DFT results

At the r²SCAN+U level, tetragonal CrAcSrO$_{4}$ (space group No. 107) shows a total magnetic moment per atom of 0.00 μB per atom. According to r²SCAN+U, monoclinic PuThBa$_{2}$O$_{6}$ (space group No. 12) has a modulus of the Pu atomic spin moment with SO coupling of 3.40 μB and a net spin magnetic moment including spin–orbit interaction of 3.84 μB per formula unit. According to r2SCAN, Zr6Ge2B (space group P-62m) has an elastic tensor component C$_{11}$ of 238 GPa, an elastic tensor component C$_{12}$ of 77.3 GPa, an elastic tensor component C$_{13}$ of 81.3 GPa, an elastic tensor component C$_{33}$ of 218 GPa and an elastic tensor component C$_{44}$ of 91.9 GPa. According to r2SCAN, monoclinic SnNi$_{5}$ (space group No. 12) has a nearest-neighbour spacing d(Ni–Ni) of 2.43 Å and a distance between the nearest nickel and tin atoms of 2.56 Å. According to r2SCAN, AlB2-type BaGa2 (space group P6/mmm) has an electric field gradient V$_{zz}$ at Ba of -5.25 ×10²¹ V/m², an EFG asymmetry (Ba) of 0.00, an abs(C$_{Q}$) for Ba of 30.0 MHz, a position of the highest-frequency peak in the barium NQR spectrum of 15.0 MHz, an electric field gradient V$_{zz}$ at Ga of 3.48 ×10²¹ V/m² and an EFG asymmetry (Ga) of 0.00. According to r2SCAN, rhombohedral WLa$_{6}$O$_{12}$ (space group No. 148) has an elastic tensor component C$_{15}$ of -1.6 GPa. At the r2SCAN level, the 237Np Mössbauer spectrum of Ag3NpF8 (space group I4/mmm) shows an isomer shift (IS) at the Np site relative to NpAl$_{2}$ of -14 mm/s. According to r2SCAN, rhombohedral In$_{4}$B$_{6}$O$_{15}$ (space group No. 146) has a bulk modulus B$_{0}$ of 73 GPa. According to r²SCAN+U, orthorhombic TiMnSr$_{2}$O$_{5}$ (space group No. 46) has a mean Bader atomic volume of strontium of 16.1 Å3, a mean Bader atomic volume of manganese of 13.7 Å3, a mean Bader atomic volume of titanium of 6.8 Å3 and a mean Bader atomic volume of oxygen of 14.1 Å3. At the r2SCAN level, Y3IrAg2 (space group Cmmm) shows a distance between the nearest yttrium and iridium atoms of 2.98 Å and a distance between the nearest yttrium and silver atoms of 3.03 Å. At the r2SCAN level, magnesium metasilicate perovskite shows an elastic tensor component C$_{44}$ of 177 GPa, an elastic tensor component C$_{55}$ of 150 GPa and an elastic tensor component C$_{66}$ of 204 GPa. Experimentally, CoF3 (R-3c) has a refractive index of 1.703 (at 589 nm, middle principal value). At the r²SCAN+U+rVV10 shifted to the HSE06 gap level, monoclinic CoF$_{3}$ (cobaltic fluoride) (space group No. 12) shows a refractive index n (λ → ∞) of 1.63, a high-frequency dielectric constant ε$_{∞}$ of 2.65, a real part of the complex refractive index at 589 nm of 1.66, a Δn (long-wavelength limit) of 0.202, a birefringence value (Δn) at λ = 589 nm of 0.229 and an Abbe's number of 23.